[PBEsol ΔSCF on r2SCAN+rVV10 geometries] distorted cubic TaN(100) without adsorbates, Co atom (bonded to 5 C; one of 2 alike) of intact adsorbed dicobalt hexacarbonyl tert-butylacetylene, adsorbate coverage of 0.65 per nm² (remark: its lab check passed, but had no case like this; the thin slab distorts; the surface is metastable, as it has a lower form; a lower magnetic state wasn't used; partly dissociated, with a bond stretched by over 18%; the slab is probably too thin, so it may be 0.4 eV off; its calibration, in a metal, may not carry over; less sure for a transition metal in a compound): EB(Co 2p3/2) (EF = 0, calibrated to one experimental line) = 779.88 eV
[RPBE ΔSCF on r2SCAN+rVV10 geometries] pristine Co(0001), surface Co atom (bonded to 9 Co, and to O of the adsorbate; 0.1 Å below the adsorbate-free surface's top heavy atom; one of 2 alike) beside intact adsorbed MoOCl4, adsorbate coverage of 1.19 per nm² (remark: its lab check passed, but had no case like this; its calibration, in a metal, may not carry over; at best metastable, as a reacted form is lower; about the mean of a spin-split line): EB(Co 2p3/2) (EF = 0, calibrated to one experimental line) = 778.22 eV